the reaction Ru(dmbd)(CO)3* → Ru(dmbd)(CO)2* + CO* on Ru(0001) precovered with 1.3 dmbd per nm² (1.59 nm² cell, dmbd: 2,3-dimethylbutadiene) was studied in RPBE//rev-vdW-DF2 (remark: a ligand is bound by another atom than usual; the top lies below the separated reactants or products), where its Ea from the adsorbed reactant equals -0.02 eV.
Within optB88-vdW//rev-vdW-DF2, CH3C(ads) → CH2C(ads) + H(ads) on the Mo(111) surface (remark: the same calculation in rev-vdW-DF2 missed its lab check) is found to have an Ea from the adsorbed reactant of 0.38 eV.